Simulation summary

Within r2SCAN, a Zn atom (bonded to 4 O; 2.48 Å from the defect) at an O vacancy holding two H (charge +2; as one H on metal and a hydroxyl; the missing O was bonded to 1 Ga and 3 Zn; nearest metals Ga at 1.8 Å, Zn at 1.9 Å, Zn at 2.5 Å, Ga at 3.2 Å and Zn at 3.2 Å) in amorphous Ga-Zn oxide (Ga:Zn = 1:5) (remark: not checked against measurements; a learned potential made the glass; without the cell's charged background, about 0.2 eV higher per unit of positive charge; with the core hole its sign may differ) is found to have an initial-state Zn 1s binding-energy shift (relative to its element's mean in the defect-free film) of -0.22 eV and an initial-state Zn 1s binding-energy shift (relative to the same atom without the defect) of 0.14 eV. Within r2SCAN, a Zn atom (bonded to 4 O; 3.56 Å from the defect) at an O vacancy holding two H (charge 0; as two H on metals; the missing O was bonded to 4 Zn; nearest metals Zn at 1.9 Å, Zn at 1.9 Å, Zn at 2.3 Å, Zn at 2.4 Å and Zn at 3.1 Å) in amorphous In-Zn oxide (In:Zn = 1:5) (remark: not checked against measurements; a learned potential made the glass; with the core hole its sign may differ) is found to have an initial-state Zn 1s binding-energy shift (relative to its element's mean in the defect-free film) of 0.00 eV and an initial-state Zn 1s binding-energy shift (relative to the same atom without the defect) of -0.08 eV.